Simulation summary

Q: What does HSE06+D3(BJ) give for an atomically thin sheet of MoV$_{2}$Se$_{6}$ (C2/m) (2 layers)?
A: The calculated band gap is 0.0 eV.

Q: What does optPBE-vdW give for the (10-11) surface of Mg8Ag6Sn (R-3) (12.8 Å film) (remark: doubtful: it includes the strain energy of another functional's geometry)?
A: The specific surface energy is 0.9 J m-2.